According to PBEsol ΔSCF on r2SCAN+rVV10 geometries, a Cl atom (bonded to 3 Ru of the surface; one of 2 alike) of reacted WCl5 (split into Cl3W (on Ru) and 2 × Cl (on Ru)) on adsorbate-free Ru(0001) (0.99 nm⁻² coverage) (remark: its lab check passed, but had no case like this; other products may be lower) has a Cl 2p3/2 binding energy (referenced to the Fermi level, calibrated to one measured line) of 198.92 eV.
According to HSE06 ΔSCF on r2SCAN+rVV10 geometries, a Cl atom (in Cl3Hf; bonded to Hf; Cl-Hf 2.36 Å) of the adsorbed product of the step O-H* + HfCl4 → O-HfCl3* + HCl on a-Al$_{2}$O$_{3}$ functionalized with OH at 7.2 groups/nm² (0.90 nm⁻² coverage) (remark: its lab check passed, but had no case like this; one small patch, and a learned potential made the glass; the surface is metastable, as it has a lower form; the product may have lower forms) has a Cl 2p3/2 core ionization energy (relative to the vacuum level of the surface with no adsorbate, calibrated using one experimental peak) of 203.31 eV.
According to HSE06 ΔSCF on r2SCAN+rVV10 geometries, a Cl atom (in Cl2HHfO; bonded to Hf, and to Hf of the surface) of the adsorbed product of the step O-HfCl3* + H2O → O-HfCl2(OH)* + HCl (earlier: HfCl4 binds at O-H and loses Cl as HCl) on hydroxylated monoclinic HfO$_{2}$($\bar{1}$11) surface (2.3 terminal OH/nm², 2.3 bridging OH/nm²) (0.76 nm⁻² coverage) (remark: its lab check passed, but had no case like this; the product may have lower forms) has a Cl 2p3/2 core ionization energy (relative to the vacuum level of the surface with no adsorbate, calibrated using one experimental peak) of 203.68 eV.
At the HSE06 ΔSCF on r2SCAN+rVV10 geometries level, a surface Cl atom (bonded to Hf of the adsorbate; 0.9 Å below the adsorbate-free surface's top heavy atom) beside reacted Hf(OMe)4 (turned into C4H12Cl2HfO4 (with Cl2 from the slab, on Si)) on Si(100)-(2×1):Cl with Cl–Si–Si–Cl dimers (0.85 nm⁻² coverage) (remark: its lab check passed, but had no case like this; other products may be lower) shows a Cl 2p3/2 core ionization energy (relative to the vacuum level of the surface with no adsorbate, calibrated using one experimental peak) of 203.52 eV.
According to RPBE ΔSCF on r2SCAN+rVV10 geometries, a Cl atom (bonded to Al; one of 2 alike) of intact adsorbed AlCl3 on Ir(111) with a quarter monolayer of O adsorbed at fcc hollows in a (2×2) pattern (0.98 nm⁻² coverage) (remark: its lab check passed, but had no case like this) has a Cl 2p3/2 binding energy (referenced to the Fermi level, calibrated to one measured line) of 198.38 eV.
At the r2SCAN ΔSCF on r2SCAN+rVV10 geometries level, a Cl atom (bonded to Si of the surface) of reacted HCl (split into Cl (on Si) and H (on Si)) on clean NiSi(010) surface (indexed in Pnma with b as the shortest axis) (0.89 nm⁻² coverage) (remark: its lab check passed, but had no case like this; the thin slab distorts; the surface is metastable, as it has a lower form; other products may be lower) shows a Cl 2p3/2 binding energy (referenced to the Fermi level, calibrated to one measured line) of 198.63 eV.
At the RPBE ΔSCF on r2SCAN+rVV10 geometries level, a Cl atom (bonded to 3 Mo of the surface) of the adsorbed product of the step WCl5 → WCl4* + Cl* on bare Mo(110) (coverage 0.89 per nm²) (remark: its lab check passed, but had no case like this; the product may have lower forms) shows a Cl 2p3/2 binding energy (referenced to the Fermi level, calibrated to one measured line) of 199.33 eV.
At the PBEsol ΔSCF on r2SCAN+rVV10 geometries level, a surface Cl atom (bonded to Si; 0.4 Å below the surface's top heavy atom; one of 4 alike) of α-cristobalite SiO2(101) with 4.9 Cl per nm² (remark: its lab check passed, but had no case like this) shows a Cl 2p3/2 core ionization energy (vacuum-level reference, calibrated using one measured peak) of 205.88 eV.
According to r2SCAN ΔSCF on r2SCAN+rVV10 geometries, a Cl atom (bonded to Ta, and to Ga of the surface) of intact adsorbed TaCl5 on bare amorphous InGaZnO4 (coverage 0.86 per nm²) (remark: its lab check passed, but had no case like this; one small patch, and a learned potential made the glass; partly dissociated, with a bond stretched by over 18%; a bond of the surface opens) has a Cl 2p3/2 core ionization energy (relative to the vacuum level of the surface with no adsorbate, calibrated using one experimental peak) of 205.45 eV.
At the RPBE ΔSCF on r2SCAN+rVV10 geometries level, a Cl atom (bonded to 3 Cu of the surface; one of 2 alike) of the adsorbed product of the step MoO2Cl* → MoO2* + Cl* (earlier: MoO2Cl2 dissociates at its bond to Cl) on bare Cu(111) (coverage 1.14 per nm²) (remark: its lab check passed, but had no case like this; the product may have lower forms) shows a Cl 2p3/2 binding energy (referenced to the Fermi level, calibrated to one measured line) of 198.29 eV.